DFT results

Calculations on BaSn2O3 in Pnna with M06-SX yield a computed widest gap near the Fermi level of 1.716 eV and a computed gap between filled and empty levels of 1.716 eV. Calculations on a neutral vacancy on the silver sublattice (v(Ag)) in VAg3S3Se in R3m (32 atoms/cell) with HSE06 yield a computed widest gap near the Fermi level of 1.556 eV and a computed gap between filled and empty levels of 0.000 eV.